Simulation summary

With transition-state theory on rev-vdW-DF2//r²SCAN+rVV10, we obtain for the reaction MoF6 → MoF6* (in which the surface's Si-Ge bond parts) on Si0.5Ge0.5(100) with OH on each dimer's Si and H on its Ge, on alternate sides of the row (surface cell area 1.22 nm², p = 10 Pa) (remark: this method missed its lab check on sticking probabilities; a spin crossing wasn't calculated; its electronic state is in doubt; one random arrangement of the alloy; other bonds change too; the path was followed in a higher electronic state; with estimated vibrations) a log kb (base 10, backward reaction, s⁻¹) at 250 °C of 0.1. Calculations on the reaction [C3H7O]* + HfCl4 → Cl* + [C3H7O]HfCl3 at a full inhibitor layer of isopropanol (bound by iPrOH + OH* → C3H7O* + H2O; 5.0 per nm²) on amorphous HfO2 surface with an OH density of 6.7 nm⁻² (surface cell area 1.19 nm², p = 10 Pa) with transition-state theory on ωB97M-V//r²SCAN+rVV10 (remark: not checked against measurements; one patch of a glass that a learned potential made; other bonds change too; with estimated vibrations) yield a log10[k_des(product) (s⁻¹)] at 250 °C of 12.3. With transition-state theory on optB88-vdW//r²SCAN+rVV10, we obtain for TiI4 adsorbed on a full inhibitor layer of aniline (bound by aniline → C6H6N* + ½ H2; 5.4 per nm²) on bare Cu(111) (1.48 nm² cell) (remark: not checked against measurements; with estimated vibrations) a decadic logarithm of the molecular desorption rate constant in s⁻¹ at 250 °C of 12.7. With rev-vdW-DF2//r²SCAN+rVV10, we obtain for the reaction Rh(acac)3 → Rh(acac)2* + acac* (Rh(acac)3 = tris(acetylacetonato)rhodium) on clean TiN(100) (surface cell area 1.78 nm²) (remark: not checked against measurements) an energy of the adsorbed products relative to the separated reactants of -3.19 eV. With transition-state theory on r²SCAN+rVV10, we obtain for the reaction Hf(NMe2)4 → C8H23HfN4* + H* (by C-H scission; Hf(NMe2)4 = tetrakis(dimethylamido)hafnium) at a full inhibitor layer of aniline (bound by aniline → C6H6N* + ½ H2; 2.7 per nm²) on clean W(110) surface (surface cell area 1.48 nm², p = 10 Pa) (remark: not checked against measurements; an unconfirmed saddle; assumes that the H is carried off; the inhibitors move aside, over an unknown barrier; with estimated vibrations) a log10 of the net rate per site in s⁻¹ at 150 °C, ignoring competing reactions of -5.7, a log10 of the net rate per site in s⁻¹ at 250 °C, ignoring competing reactions of -6.0 and a log10 of the net rate per site in s⁻¹ at 350 °C, ignoring competing reactions of -6.1. Calculations on H2 adsorbed on a full inhibitor layer of aniline (bound by aniline → C6H6N* + H*; 1.4 per nm²) on dried a-SiO2 with strained, exposed Si sites and 1.4 free OH/nm² (surface cell area 1.45 nm², p = 10 Pa) with transition-state theory on HSE06-D3(BJ)//r²SCAN+rVV10 (remark: r2SCAN+rVV10 missed its lab check on layers' densities and losses; one patch of a glass that a learned potential made; the slab has a lower form) yield a log10 of the equilibrium site occupancy (fraction of sites) by the intact molecule at 250 °C, neglecting reactions of -7.9. Calculations on the reaction O-H* + MoOCl4 → O-MoCl4(OH)* on amorphous Si2N2O functionalized with NH2 at 1.7/nm², OH at 3.4/nm² and NH at 3.4/nm² (surface cell area 1.18 nm²) with optB88-vdW//r²SCAN+rVV10 (remark: r2SCAN+rVV10 missed its lab check on barriers; a lower path may exist; its edge-sharing tetrahedra may be unusually reactive; one patch of a glass that a learned potential made; the slab has a lower form) yield a reaction barrier from the adsorbed state of 1.12 eV and an apparent barrier (transition state vs. separated reactants) of -0.09 eV. Calculations on H2 adsorbed on hydroxylated monoclinic ZrO2(-111), with 4.5 bridging OH per nm², carrying the product of O-H* + Ru(PhEt)(Et-chd) → O-Ru(PhEt)(Et-chd·H)* (surface cell area 1.33 nm², p = 10 Pa) with transition-state theory on r²SCAN+rVV10 (remark: not checked against measurements) yield a log10 of the equilibrium site occupancy (fraction of sites) by the intact molecule at 250 °C, neglecting reactions of -7.1. With optB88-vdW//r²SCAN+rVV10, we obtain for the reaction Mo(NtBu)2(NMe2)* + H2 → MoH(NtBu)(NHtBu)(NMe2)* on β-Si3N4(0001) with 6.0 OH and 6.0 NH per nm², carrying the product of O-H* + Mo(NtBu)2(NMe2)2 → O-Mo(NtBu)2(NMe2)* + HNMe2 (surface cell area 1.50 nm²) (remark: not checked against measurements; a lower path may exist; the precursor's own reaction is doubtful; the slab has a lower form) a reaction barrier from the adsorbed state of 1.59 eV and an apparent barrier (transition state vs. separated reactants) of 1.48 eV. Calculations on the reaction Ru(cymene)(chd·H)* + H2 → Ru(chd·H)(H2)* + cymene (with further changes of bonds) on Si(100)-(2×1), with one H on each dimer atom, carrying the product of Si-H* + Ru(cymene)(chd) → Si-Ru(cymene)(chd·H)* (surface cell area 1.18 nm²) with r²SCAN+rVV10 (remark: not checked against measurements; a lower path may exist; the precursor's own reaction is doubtful) yield a reaction barrier from the adsorbed state of 1.13 eV and an apparent barrier (transition state vs. separated reactants) of 1.07 eV. Calculations on MoO2Cl2 adsorbed on a full inhibitor layer of (dimethylamino)trimethylsilane (bound by SiMe3(NMe2) → SiC5H14N* + ½ H2; 0.9 per nm²) on bare NiSi(010), in the setting Pnma, whose b is the shortest axis (1.13 nm² cell) with transition-state theory on rev-vdW-DF2//r²SCAN+rVV10 (remark: not checked against measurements; the slab has a lower form; with estimated vibrations) yield an Arrhenius E_des for intact molecular desorption at 400 °C of 2.16 eV, a decadic logarithm of the molecular desorption rate constant in s⁻¹ at 250 °C of -2.6, a decadic logarithm of the molecular desorption rate constant in s⁻¹ at 400 °C of 2.0 and a decadic logarithm of the molecular desorption rate constant in s⁻¹ at 550 °C of 5.0. Calculations on the reaction MoCl5 → MoCl4* + Cl* at a full inhibitor layer of aniline (bound by aniline → C6H6N* + ½ H2; 2.4 per nm²), less one molecule per cell, on clean Ta(110) surface (surface cell area 1.23 nm²) with optB88-vdW//r²SCAN+rVV10 (remark: not checked against measurements; its electronic state is in doubt) yield an apparent barrier (transition state vs. separated reactants) of -6.26 eV, a reaction barrier from the adsorbed state of 0.35 eV and an energy of the adsorbed products relative to the separated reactants of -6.40 eV. Calculations on the reaction C8H20NSi* + H2O → SiMe2(nBu)(NMe2) + OH* at a full inhibitor layer of butyl(dimethylamino)dimethylsilane (bound by SiMe2(nBu)(NMe2) → SiC8H20N* + ½ H2; 1.9 per nm²) on clean Ru(0001) surface (surface cell area 1.57 nm²) with r²SCAN+rVV10 (remark: this method missed its lab check on layers' densities and losses) yield a reaction barrier from the adsorbed state of 0.92 eV, an apparent barrier (transition state vs. separated reactants) of 0.49 eV, an energy of the adsorbed products relative to the separated reactants of -0.19 eV, a reaction energy including product desorption, relative to the separated reactants of 0.99 eV and an energy of desorption of the volatile product of 1.19 eV. Calculations on the reaction O-H* + Ru(EtCp)2 → O-Ru(EtCp)* + EtCpH (Ru(EtCp)2 = bis(ethylcyclopentadienyl)ruthenium) at a full inhibitor layer of acetic acid (bound by AcOH + OH* → C2H3O2* + H2O; 4.1 per nm²), less one molecule per cell, on amorphous MoO3 surface bearing 4.1 OH groups per square nanometer, a model of the native oxide on Mo metal (surface cell area 1.46 nm²) with HSE06-D3(BJ)//r²SCAN+rVV10 (remark: not checked against measurements; a structure isn't fully relaxed; one patch of a glass that a learned potential made; the reference layer relaxed to a lower form) yield an energy of the adsorbed products relative to the separated reactants of -0.10 eV and a reaction energy including product desorption, relative to the separated reactants of 1.40 eV. With rev-vdW-DF2//r²SCAN+rVV10, we obtain for the reaction [C6H6N]* + Hf(NMe2)4 → NMe2* + [C6H6N]Hf(NMe2)3 (Hf(NMe2)4 = tetrakis(dimethylamido)hafnium) at a full inhibitor layer of aniline (bound by aniline + OH* → C6H6N* + H2O; 4.9 per nm²), less one molecule per cell, on hydroxylated (0001) face of hexagonal wurtzite ZnO with OH in bridging positions at 5.6 groups per nm² (surface cell area 1.44 nm²) (remark: not checked against measurements; a surface atom is drawn up, over an unknown barrier; in the adsorbed product the ligand only bridges to the surface; other bonds change too; the polar slab has an unscreened field) an energy of the adsorbed products relative to the separated reactants of 1.49 eV.